DFT results

Compound; System; Theory; Remark; Result
5L MoS2 (AbA/BcB/AbA/BcB/AbA); anion positions in capital letters, lowest atomic plane first; r2SCAN+rVV10; not checked against measurements; "average electrostatic potential at the atoms of layer 5 relative to those of layer 4 (layers numbered from the bottom) 45.4 mV; interlayer electron transfer from layer 4 up to layer 5 -1.68 ×10¹² cm⁻²"
a 5-layer stack of GaSe in AbbA BccB AbbA BccB AbbA stacking; sites lettered from the bottom, anions in capitals; r2SCAN+rVV10; not checked against measurements; "average electrostatic potential at the atoms of layer 5 relative to those of layer 4 (layers numbered from the bottom) 11.2 mV; interlayer electron transfer from layer 4 up to layer 5 -0.61 ×10¹² cm⁻²"
a 5-layer stack of H-MoTe2 in AbA BcB CaC AbA BcB stacking; sites lettered from the bottom, anions in capitals; r2SCAN+rVV10; not checked against measurements; "average electrostatic potential at the atoms of layer 5 relative to those of layer 4 (layers numbered from the bottom) -57.8 mV; interlayer electron transfer from layer 4 up to layer 5 1.65 ×10¹² cm⁻²"
multilayer WSe2 with 6 layers ordered AbA, BcB, CaC, AbA, BcB, CaC from the bottom up; anion positions in capital letters, lowest atomic plane first; r2SCAN+rVV10; not checked against measurements; "average electrostatic potential at the atoms of layer 5 relative to those of layer 4 (layers numbered from the bottom) -49.4 mV; interlayer electron transfer from layer 4 up to layer 5 1.46 ×10¹² cm⁻²; average electrostatic potential at the atoms of layer 6 relative to those of layer 5 (layers numbered from the bottom) -55.1 mV; interlayer electron transfer from layer 5 up to layer 6 1.51 ×10¹² cm⁻²"
5-layer stack of BN in Ab Bc Ca Ac Cb stacking; anion positions in capital letters, lowest atomic plane first; r2SCAN+rVV10; not checked against measurements; "average electrostatic potential at the atoms of layer 5 relative to those of layer 4 (layers numbered from the bottom) 91.1 mV; interlayer electron transfer from layer 4 up to layer 5 -2.96 ×10¹² cm⁻²"